According to B3LYP-D4/C-PCM, the second intermediate in the cleavage of the Hf–O bond of the HfO2 cluster model Hf(OH)3-OHf(OH)3 by HF2⁻ in aqueous solution (6 further explicit waters, etchant at 1 mol/L, a path on which the metal first binds the new group; at this point: with the bond whole and a new group other than water on the metal) has a hafnium–oxygen separation along the bond to the leaving group of 2.156 Å.
According to B3LYP-D4/C-PCM, the first intermediate in the aqueous cleavage of the Hf-O bond of Hf(OH)3-OHf(OH)3 (a cluster model of HfO2) by HF (no further explicit waters, etchant at 1 mol/L, a path on which the metal first binds the new group; at this point: with the bond whole and a new group other than water on the metal) has a hafnium–oxygen separation along the bond to the leaving group of 1.995 Å, a new-bond length d(Hf–F) of 1.991 Å and an angle between the newly bound group and the leaving group at the reaction center of 97 °.